First-principles data

Calculations on AlB₄Cr₂V in #47 with PBEsol yield a mean surface energy of the equilibrium shape of 3.072 J/m², a share of the equilibrium shape on its main form of face of 45 %, a flatness of the equilibrium shape of 1.12, an elongation of the equilibrium shape of 1.05, a sphericity of the equilibrium shape of 0.93 and a formation energy of a 5 nm particle of -0.421 eV per atom.

Calculations on Ni₂PtSn₄ in #12 with r2SCAN+rVV10 yield a mean surface energy of the equilibrium shape of 1.28 J/m², a share of the equilibrium shape on its main form of face of 25 %, a flatness of the equilibrium shape of 1.049, an elongation of the equilibrium shape of 1.02, a sphericity of the equilibrium shape of 0.96 and a formation energy of a 5 nm particle of -0.150 eV per atom.